Co2 Pd3 Si10 (I4/mmm), (001) plane strained biaxially by -1.6%; vdW-DF; density of states within about 0.4 eV of the Fermi energy 0.344 states/eV per atom; energy relative to the unstrained structure 1.886 meV per atom; ⟨σ∥⟩ (tension positive) -1.395 GPa